Calculated properties

We ran HSE06 on r2SCAN geometries on a Ga atom (bonded to 4 O; 3.67 Å from the defect) at interstitial H (charge +1; as a hydroxyl; nearest metals Zn at 2.5 Å, In at 2.5 Å, Zn at 2.7 Å, In at 2.8 Å and Ga at 3.5 Å) in a-InGaZnO (In:Ga:Zn = 3:1:2) (remark: such values missed their lab check; a learned potential made the glass; includes a lasting rearrangement of the glass) and found that its quadrupole coupling C_Q of ⁷¹Ga is 13.2 MHz. We ran HSE06 on r2SCAN geometries on a Ga atom (bonded to 4 O; 2.92 Å from the defect) at an O vacancy holding two H (charge 0; as two H on metals; the missing O was bonded to 1 In, 2 Ga and 1 Zn; nearest metals Zn at 1.9 Å, Ga at 2.0 Å, In at 2.2 Å, Ga at 3.0 Å and Ga at 3.2 Å) in a-InGaZnO (In:Ga:Zn = 1:2:1) (remark: such values missed their lab check; a learned potential made the glass; includes a lasting rearrangement of the glass) and found that its quadrupole coupling C_Q of ⁷¹Ga is 14.6 MHz.